DFT results

Within SevenNet-0 (machine-learned potential), In2Ga2N3As (#156) is found to have a Hill-averaged shear modulus GH of 27.47 GPa, an E_VRH of 73.79 GPa, a c11 of 110.5 GPa, a c12 of 55.41 GPa, a c13 of 59.56 GPa and a c33 of 140.5 GPa. Fe at the Ru position (FeRu) in TaRuPd2 (#123) (1 in 8) was studied in HSE06 (remark: doubtful: it includes the strain energy of another functional's geometry), where its ΔE_sub equals -0.19 eV. A (110) thin film of WRu2Si (about 8 Å thick (on the ordered crystal's own axes), with Fe for the outermost Ru) was studied in PBEsol, where its net spin moment equals 0.34 Bohr magnetons per atom. Within r2SCAN, In substituting for Ga in CuGaO2 (Pna21) (12.5% In) is found to have an a of 5.422 Å, a lattice parameter b of 6.502 Å, a unit-cell parameter c of 5.468 Å, an average nearest-neighbor distance at the 4-coordinate dopant site of 2.079 Å and a ΔV_atom/V_atom of 2.374 %. Within r2SCAN, Ba4Ag4ZnCoO4Se4 (Cmmm) is found to have a net spin moment of 0.17 Bohr magnetons per atom. A neutral Ba vacancy in Ba2FeGe2O7 (P-421m) (48-atom cell) was studied in HISS, where its calculated widest gap in the density of states around EF equals 1.229 eV, its calculated electronic gap between occupied and empty levels equals 1.065 eV, its total spin magnetic moment of the cell equals 18 Bohr magnetons and its largest single-site spin moment (m_max) equals 4.132 Bohr magnetons. The (101) facet of Ca3Pd2 (#127) (14.5 Å film) was studied in HSE06, where its work function φ equals 2.92 eV. Within HSE06, the (001) surface of Au3CuIn (P21/c) (4.2 Å film) is found to have an average DOS within approximately ±0.2 eV of the Fermi level of 0.243 states/eV per atom. Within HSEsol, RhCo3Ni2Al6 (#12) is found to have a calculated bandgap of 0.00 eV. Ru at the Fe position (RuFe) in MnFeCo2 (#123) (1 in 8) was studied in r2SCAN, where its average DOS within approximately ±0.4 eV of the Fermi level equals 0.498 states/eV per atom, its spin polarization P close to the Fermi level equals 26.92 % and its largest single-site spin moment (m_max) equals 3.263 Bohr magnetons. Within HISS, LaPd4Sn6 (#121) is found to have an average DOS within approximately ±0.4 eV of the Fermi level of 0.387 states/eV per atom. A neutral Cd-on-Zn antisite (site 1 of 5) in MgCdZn5O7 (R3m) (42-atom cell) was studied in r2SCAN0, where its calculated widest gap in the density of states around EF equals 2.903 eV and its calculated electronic gap between occupied and empty levels equals 2.903 eV. Pb5GeSe6 (#189) was studied in PET-OMat-S (machine-learned potential), where its Debye temperature from elastic wave velocities equals 158.4 K. Within HSE06, a (001) thin film of Au3Cu2 (about 13 Å thick ({111} on the underlying tetragonal axes), with Ag for the outermost Au) is found to have a calculated bandgap of 0.00 eV. Ru substituting for Ge (6-fold site) in Ge3N4 (I41/amd) (1 in 12) was studied in r2SCAN (remark: doubtful), where its largest single-site spin moment (m_max) equals 1.281 Bohr magnetons. CsHg2TlTe4 (I222) was studied in PBEsol, where its mean atomic volume equals 39.3 Å^3/atom.